DFT results

r²SCAN run on zinc-blende AlN, (110) slab finished: surface energy σ = 2.5 J/m2
r2SCAN+rVV10 run on Pd3Nb2Se8 in Pbam finished: B_0 = 35 GPa
r2SCAN+rVV10 run on CaPb3Se4 in Cmmm finished: net magnetic moment μ = 0.0 μ_B/atom
G0W0 with the Bethe-Salpeter equation (from r2SCAN) run on (C6H13N2)(H2AsO4)·H2O in P-1 finished: calculated G0W0+BSE optical gap = 6.26 eV, lowest direct exciton energy (G0W0+BSE) = 6.30 eV, calculated excitonic binding energy entering the optical bandgap = 1.18 eV
HSE06 run on In2GeS in I-42d finished: calculated smallest direct band-gap energy E_g,dir = 0.62 eV, calculated band-gap energy (incl. SOC) = 0.60 eV
HSE06 run on V4SrO10 in P-1 (remark: the magnetic order is undecided) finished: net magnetic moment μ = 0.1 μ_B/atom
r²SCAN run on CdMg2TeSe2 in Cmc2_1 finished: electronic dielectric permittivity ε_el (r2SCAN meta-GGA) = 5.16
the study of a defect (r2SCAN, against HSE06's band edges) run on SnBe2SiAs4 in I-4, lead on the beryllium site finished: defect formation energy at mid-gap under the most favorable growth conditions = 1.84 eV, defect formation energy E_f (most stable site, E_F at mid-gap, growth conditions favoring the defect) = 1.84 eV